Calculated properties

r²SCAN run on lithium pyroarsenate (P-1, no. 2) finished: energy offset between the first and second valence bands = 0.00 eV
r²SCAN run on Na6PdP2 (R-3m) finished: V_zz(P) = 0.80 ×10²¹ V/m², P-site field-gradient asymmetry parameter = 0.00
r²SCAN run on Mn3Pd2Pt3 (Cmmm, no. 65) finished: avg. Bader charge (Mn) = 0.96 e, avg. Bader charge (Pd) = -0.34 e, avg. Bader charge (Pt) = -0.73 e
r2SCAN+rVV10 run on C12H8CuN4S2 (C2/c) finished: density-of-states mass of conduction electrons = 13 m0, CB effective density of states at 300 K = 1.1e+21 per cm³, energy offset of the next same-spin conduction band = 0.00 eV, exchange splitting between the conduction band minima of the two spin channels = 0.77 eV, effective hole mass = 12 m0, m_dh* = 11 m0